First-principles data

We ran PW6B95-D3(BJ)//ωB97X-D3(BJ) on the reactant complex of the gas-phase abstraction W((CH3)3CN)2(N(CH3)2)2 + CH3 → W(CH3C(CH2)(CH3)N)((CH3)3CN)(N(CH3)2)2 + CH4 (S = 1/2) (remark: not checked against measurements) and found that its enthalpy at 298 K relative to the separated reactants is -10.5 kJ/mol.

When gaseous BMe(NEt2) (name: (diethylamido)(methyl)boron) is calculated with binary-encounter-Bethe (BEB) theory on G0W0 levels//ωB97X-D3(BJ) (remark: not checked against measurements), the electron energy at the peak of the ionization cross section is 72 eV.